Calculated properties

monoclinic CuPd$_2$Ca$_4$ (space group No. 8)
functional: DFT (r2SCAN)
Bader partial charge averaged over Ca sites: 1.27 e
Bader partial charge averaged over Pd sites: -1.80 e
Bader partial charge averaged over Cu sites: -1.46 e

hexagonal GaTlSiO$_4$ (space group No. 173)
functional: DFT (r2SCAN)
Bader partial charge averaged over Tl sites: 0.81 e
Bader partial charge averaged over Ga sites: 2.02 e
Bader partial charge averaged over Si sites: 3.33 e
Bader partial charge averaged over O sites: -1.54 e

SrAg5Sn7 (space group Imm2)
functional: DFT (r2SCAN)
Bader partial charge averaged over Sr sites: 1.38 e
Bader partial charge averaged over Ag sites: -0.22 e
Bader partial charge averaged over Sn sites: -0.04 e

monoclinic RhMgLi$_2$O$_4$ (space group No. 10)
functional: DFT (r2SCAN)
Bader partial charge averaged over Li sites: 0.91 e
Bader partial charge averaged over Mg sites: 1.74 e
Bader partial charge averaged over Rh sites: 1.52 e
Bader partial charge averaged over O sites: -1.27 e

hexagonal MoTeS (space group No. 186)
functional: r2SCAN+rVV10
Bader partial charge averaged over Mo sites: 1.00 e
Bader partial charge averaged over Te sites: -0.23 e
Bader partial charge averaged over S sites: -0.76 e

Fe2Pt (space group Pnma)
functional: DFT (r2SCAN)
Bader partial charge averaged over Fe sites: 0.52 e
Bader partial charge averaged over Pt sites: -1.04 e

hexagonal RuMgLa (space group No. 189)
functional: DFT (r2SCAN)
Bader partial charge averaged over La sites: 1.14 e
Bader partial charge averaged over Mg sites: 1.39 e
Bader partial charge averaged over Ru sites: -2.53 e

tetragonal AlPt$_7$Ca$_2$As$_3$ (space group No. 119)
functional: DFT (r2SCAN)
Bader partial charge averaged over Ca sites: 1.46 e
Bader partial charge averaged over Pt sites: -0.69 e
Bader partial charge averaged over Al sites: 2.11 e
Bader partial charge averaged over As sites: -0.06 e

ScMg2Rh (space group P4mm)
functional: DFT (r2SCAN)
Bader partial charge averaged over Sc sites: 1.39 e
Bader partial charge averaged over Mg sites: 0.59 e
Bader partial charge averaged over Rh sites: -2.56 e

orthorhombic ZnY$_2$Sb (space group No. 38)
functional: r2SCAN+rVV10
Bader partial charge averaged over Y sites: 1.52 e
Bader partial charge averaged over Zn sites: -1.28 e
Bader partial charge averaged over Sb sites: -1.77 e

CaRh4In3 (space group P4/mmm)
functional: DFT (r2SCAN)
Bader partial charge averaged over Ca sites: 1.28 e
Bader partial charge averaged over Rh sites: -0.75 e
Bader partial charge averaged over In sites: 0.57 e

rhombohedral GaPt$_6$Ba$_2$P (space group No. 166)
functional: DFT (r2SCAN)
Bader partial charge averaged over Ba sites: 1.38 e
Bader partial charge averaged over Pt sites: -0.58 e
Bader partial charge averaged over Ga sites: 0.68 e
Bader partial charge averaged over P sites: 0.07 e

LaPdZn2Ga (space group Imm2)
functional: DFT (r2SCAN)
Bader partial charge averaged over La sites: 1.55 e
Bader partial charge averaged over Pd sites: -0.87 e
Bader partial charge averaged over Zn sites: -0.21 e
Bader partial charge averaged over Ga sites: -0.26 e

tetragonal TiRh$_3$Sr$_8$O$_{16}$ (space group No. 121)
functional: DFT (r2SCAN)
Bader partial charge averaged over Sr sites: 1.60 e
Bader partial charge averaged over Rh sites: 1.60 e
Bader partial charge averaged over Ti sites: 2.30 e
Bader partial charge averaged over O sites: -1.24 e

Fr2AgCl7 (space group I4/mmm)
functional: r2SCAN+rVV10
Bader partial charge averaged over Fr sites: 0.90 e
Bader partial charge averaged over Ag sites: 0.90 e
Bader partial charge averaged over Cl sites: -0.39 e

orthorhombic Tl$_3$K$_5$O (space group No. 63)
functional: DFT (r2SCAN)
Bader partial charge averaged over K sites: 0.73 e
Bader partial charge averaged over Tl sites: -0.70 e
Bader partial charge averaged over O sites: -1.53 e

trigonal Ta$_2$AgS$_4$ (space group No. 156)
functional: r2SCAN+rVV10
Bader partial charge averaged over Ag sites: 0.41 e
Bader partial charge averaged over Ta sites: 1.75 e
Bader partial charge averaged over S sites: -0.98 e

tetragonal Co$_2$VMg (space group No. 123)
functional: DFT (r2SCAN)
Bader partial charge averaged over Mg sites: 1.55 e
Bader partial charge averaged over V sites: 0.96 e
Bader partial charge averaged over Co sites: -1.26 e

triclinic C$_{24}$H$_{30}$Fe$_4$O$_{14}$ (space group No. 2)
functional: r2SCAN+rVV10
Bader partial charge averaged over Fe sites: 1.71 e
Bader partial charge averaged over H sites: 0.01 e
Bader partial charge averaged over C sites: 0.44 e
Bader partial charge averaged over O sites: -1.27 e

tetragonal Bi$_2$La$_2$OS$_4$F (space group No. 115)
functional: DFT (r2SCAN)
Bader partial charge averaged over La sites: 2.11 e
Bader partial charge averaged over Bi sites: 1.13 e
Bader partial charge averaged over O sites: -1.34 e
Bader partial charge averaged over S sites: -1.08 e
Bader partial charge averaged over F sites: -0.82 e

tetragonal Hf$_2$Zn$_2$BaO$_7$ (space group No. 139)
functional: DFT (r2SCAN)
Bader partial charge averaged over Ba sites: 1.58 e
Bader partial charge averaged over Zn sites: 1.34 e
Bader partial charge averaged over Hf sites: 2.70 e
Bader partial charge averaged over O sites: -1.38 e

rhombohedral plutonium monosulfide (space group No. 166)
functional: DFT (r2SCAN)
Bader partial charge averaged over Pu sites: 1.47 e
Bader partial charge averaged over S sites: -1.47 e

rhombohedral strontium orthotellurate (space group No. 148)
functional: DFT (r2SCAN)
Bader partial charge averaged over Sr sites: 1.62 e
Bader partial charge averaged over Te sites: 3.42 e
Bader partial charge averaged over O sites: -1.38 e

tetragonal Au$_6$YSi$_2$ (space group No. 123)
functional: DFT (r2SCAN)
Bader partial charge averaged over Y sites: 1.83 e
Bader partial charge averaged over Au sites: -0.45 e
Bader partial charge averaged over Si sites: 0.45 e